Simulation summary

Formula; Space group; Case; Functional; Remark; Defect formation energy [eV]
MoO6W; Amm2; neutral fluorine interstitial, supercell size: 32 atoms, reference: pure elements; PW91; doubtful: it includes the strain energy of another functional's geometry; 1.94
NbWMo2S8; Pmm2; neutral Li interstitial, 24-atom cell, from the pure elements; r2SCAN+D3(BJ); doubtful: the cells may differ in a second way, such as a distortion that only some of them made, so their differences needn't come from the stated change; -2.37
magnesium metagermanate; R32; neutral oxygen vacancy (next to 2 Ge and 2 Mg), supercell size: 40 atoms, reference: pure elements; DFT-PBEsol; -; 5.37
wurtzite SnC; P63mc; neutral Sn interstitial, 36-atom cell, C-rich; optB88-vdW; doubtful: it includes the strain energy of another functional's geometry; 7.25
HZO; Pc; neutral hafnium vacancy, supercell size: 24 atoms, reference: pure elements; LAK; doubtful: it includes the strain energy of another functional's geometry; 17.31
Al4GaP5; Cm; neutral phosphorus vacancy (site 2 of 5), supercell size: 30 atoms, reference: pure elements; PBE+D3(BJ); doubtful: it includes the strain energy of another functional's geometry; 3.76
MoSeTe; P63mc; neutral Mo vacancy, 24-atom cell, from the pure elements; MACE-MPA-0 (machine-learned potential); doubtful: it includes the strain energy of another functional's geometry; 2.78
barium triselenide; P-42_1m; neutral selenium self-interstitial, 32-atom supercell, Se-rich conditions; PET-OMAD-S (machine-learned potential); -; 1.35
ilmenite sodium antimonate; -; neutral sodium vacancy, supercell size: 40 atoms, reference: pure elements; DFT-PBEsol; -; 5.32
N6Sc5Y; P2/m; neutral nitrogen vacancy (site 3 of 4), supercell size: 24 atoms, reference: pure elements; DFT-PBEsol; -; 3.57
HfGeO4; I41/a; neutral Hf-on-Ge antisite, 24-atom cell, from the pure elements; DFT (LDA); doubtful: it includes the strain energy of another functional's geometry; -5.29
Cu7InO4; C2/m; neutral indium-on-copper antisite (site 3 of 4), supercell size: 24 atoms, reference: pure elements; PET-MAD-S 1.6 (machine-learned potential); -; 0.21